At the HSE06, on the structure from r2SCAN, of the electrons alone, at long wavelengths level, Co2Mn3O8 (space group Pmn21) shows a birefringence δ of 0.435 and a refraction index of 2.563. According to r2SCAN, of the electrons alone, at long wavelengths, AlGeTe3 (space group P-31m) has a birefringence δ of 1.026 and a refraction index of 3.212. According to r2SCAN, of the electrons alone, at long wavelengths, La4Au2O9 (space group #60) has a birefringence δ of 0.195 and a refraction index of 2.198. According to r2SCAN, of the electrons alone, at long wavelengths, CaLu2O4 (space group #62) has a birefringence δ of 0.060 and a refraction index of 1.998.